Compound & Space group & Case & Theory & Remark & Result \\
\hline
Na$_{2}$ZrF$_{6}$ & C2/c & - & DFT (r2SCAN) & - & volumetric mass density 3.60 g/cm^3; E$_{compound}$ − E$_{competing}$ phases 8 meV/atom; cohesive energy 5.09 eV/atom \\
InAsO$_{4}$ & P2/c & - & hybrid DFT (HSE06) & - & calculated lowest direct bandgap 3.30 eV \\
1125 °C-annealed AlN with a GaN content of 9% and magnesium doping of 10^16.6 cm⁻³ (growth conditions: 1125 °C, anion share 1, 10^0 bar hydrogen) & - & - & r2SCAN & hydrogen from H2 or its compound with the anion, whichever gives it the lower chemical potential & E$_{F}$(300 K) 0.258 eV; acceptor ionisation energy 0.300 eV \\
BaZnSi & P6$_{3}$/mmc & - & DFT (PBE) & - & heat of formation -0.4 eV/atom \\
LuIrSb & F$\bar{4}$3m & (111)-oriented surface & RPBE & - & hydrogen adsorption energy calculated with the RPBE functional -0.67 eV; RPBE E$_{ad}$(CH$_{3}$) 0.62 eV; difference in adsorption energy (H minus CH$_{3}$) calculated with the RPBE functional -1.29 eV \\
Si: the Si(001) surface with 1 C and 2 O added, structure b9dd57 & - & - & PBEsol & - & energy change from the start -0.41 eV \\
Cu: the Cu(111) surface with 2 Cu and 1 Si added, structure b661ea & - & - & PBEsol & - & energy change from the start -0.60 eV \\
SrNi$_{12}$B$_{6}$ & R$\bar{3}$m & (13$\bar{4}$1)-oriented surface, treated as non-magnetic & DFT (r2SCAN) & - & surface formation energy 2.2 J/m^2 \\